Calculated properties

## InSb-IV (Cmcm), Te substituting for In (site 2 of 2), 1 in 12
DFT (PBEsol) results
remark: doubtful
substitution energy E_sub: 0.35 eV

## Al2GaSb3 (P2), indium atom occupying a gallium lattice site, site fraction 1/4
hybrid DFT (HSE06) results
remark: doubtful: it includes the strain energy of another functional's geometry
substitution energy E_sub: 0.10 eV

## Ga8P5As3 (P3m1), Al substituting for Ga (site 2 of 8), 1 in 24
DFT (LDA) results
remark: doubtful: it includes the strain energy of another functional's geometry
substitution energy E_sub: -0.42 eV

## MgBa2SbO6 (Fm-3m), bismuth atom occupying an antimony lattice site, site fraction 1/4
DFT (PBEsol) results
substitution energy E_sub: 2.76 eV

## Ti2ZrN3 (P-3m1), oxygen atom occupying a nitrogen lattice site (site 4 of 4), site fraction 1/24
DFT (r2SCAN) results
substitution energy E_sub: -1.55 eV

## TiSn3S7Se (R3m), Al substituting for Sn, 1 in 6
DFT (PBEsol) results
substitution energy E_sub: -0.83 eV

## CaMgScIn (F-43m), Cd substituting for Mg, 1 in 8
rev-vdW-DF2 results
remark: doubtful: it includes the strain energy of another functional's geometry
substitution energy E_sub: -0.50 eV

## Rh2LaSrN2 (P-4m2), oxygen atom occupying a nitrogen lattice site, site fraction 1/8
DFT (PBEsol) results
substitution energy E_sub: -2.02 eV

## Cu2O (Pn-3m), phosphorus atom occupying a copper lattice site, site fraction 1/32
DFT (PBEsol) results
substitution energy E_sub: 1.22 eV

## M'-type TaYO4, indium atom occupying a tantalum lattice site, site fraction 1/4
SevenNet-l3i5 (machine-learned potential) results
substitution energy E_sub: 8.90 eV

## ordered ZnS0.25Se0.75 (P-43m), arsenic atom occupying a sulfur lattice site, site fraction 1/4
PET-OMat-S (machine-learned potential) results
substitution energy E_sub: 1.83 eV

## Ag5Au5Ba2 (Pmmm), calcium atom occupying a barium lattice site (next to 12 Ag and 6 Au), site fraction 1/4
hybrid DFT (HSE06) results
remark: doubtful: it includes the strain energy of another functional's geometry
substitution energy E_sub: 0.02 eV

## beta-TaNO (P2_1/c), hafnium atom occupying a tantalum lattice site, site fraction 1/8
optB88-vdW results
remark: doubtful: it includes the strain energy of another functional's geometry
substitution energy E_sub: -0.03 eV

## AlZnPd14 (P4/mmm), nickel atom occupying a palladium lattice site (site 1 of 5), site fraction 1/28
DFT (PBEsol) results
substitution energy E_sub: 0.36 eV

## SnSr2Se4 (Ama2), chlorine atom occupying a selenium lattice site (4-fold site), site fraction 1/16
hybrid DFT (HSE06) results
remark: doubtful: it includes the strain energy of another functional's geometry
substitution energy E_sub: -0.14 eV

## Al4Pd2LaSi (P4/nmm), tin atom occupying a silicon lattice site, site fraction 1/4
DFT (r2SCAN) results
substitution energy E_sub: 0.45 eV

## Ir3Co (P-6m2), Ni substituting for Ir (next to 12 Ir), 1 in 27
DFT (PBEsol) results
substitution energy E_sub: -0.08 eV

## Bi2La3S (P-3m1), phosphorus atom occupying a sulfur lattice site, site fraction 1/4
SOGGA results
remark: doubtful: it includes the strain energy of another functional's geometry
substitution energy E_sub: 1.13 eV

## AlInSc2N4 (Cmmm), cadmium atom occupying a scandium lattice site, site fraction 1/8
DFT (PBEsol) results
substitution energy E_sub: 6.41 eV

## α-MoB2 (P6/mmm), sodium atom occupying a molybdenum lattice site, site fraction 1/18
rMS-RPBEl results
remark: doubtful: it includes the strain energy of another functional's geometry
substitution energy E_sub: 0.89 eV

## CaSrBa2Te4 (P2/m), bismuth atom occupying a tellurium lattice site (next to 3 Ba, 2 Ca and 1 Sr), site fraction 1/16
hybrid DFT (HSE06) results
remark: doubtful: it includes the strain energy of another functional's geometry
substitution energy E_sub: 2.83 eV

## ZnMg5O6 (R32), phosphorus atom occupying an oxygen lattice site (site 1 of 3), site fraction 1/24
MACE-MPA-0 (machine-learned potential) results
substitution energy E_sub: 7.89 eV

## Ge2Sb4Se3Te5 (Cm), arsenic atom occupying a selenium lattice site (next to 3 Sb), site fraction 1/9
rVV10 results
substitution energy E_sub: 0.57 eV

## VAu3Se4 (P-43m), antimony atom occupying a selenium lattice site, site fraction 1/16
vdW-DF3-opt2 results
remark: doubtful: it includes the strain energy of another functional's geometry
substitution energy E_sub: 0.69 eV

## TiNb2Si2 (P4/mbm), In substituting for Si, 1 in 12
DFT (r2SCAN) results
substitution energy E_sub: 2.64 eV

## GaAg3Ca3 (P-1), mercury atom occupying a gallium lattice site, site fraction 1/4
TM results
remark: doubtful: it includes the strain energy of another functional's geometry
substitution energy E_sub: 0.08 eV

## GaHg2AgS4 (I-42m), copper atom occupying a silver lattice site, site fraction 1/4
DFT (PBEsol) results
substitution energy E_sub: -0.14 eV

## stannite SnCdCu2Se4, tellurium atom occupying a selenium lattice site, site fraction 1/16
SevenNet-0 (machine-learned potential) results
substitution energy E_sub: 0.34 eV

## Al2InSc3N6 (Pmmm), tin atom occupying an aluminum lattice site, site fraction 1/8
DFT (r2SCAN) results
substitution energy E_sub: 3.84 eV

## Sn2CdMgAs4 (I-4), gold atom occupying a cadmium lattice site, site fraction 1/8
hybrid DFT (HSE06) results
substitution energy E_sub: 1.45 eV

## ZnHg2Te3 (P3m1), antimony atom occupying a mercury lattice site (site 1 of 2), site fraction 1/8
r2SCAN+rVV10 results
remark: doubtful
substitution energy E_sub: 1.74 eV

## AgCoRu6 (P4/mmm), gold atom occupying a cobalt lattice site, site fraction 1/4
DFT (PBEsol) results
substitution energy E_sub: 1.21 eV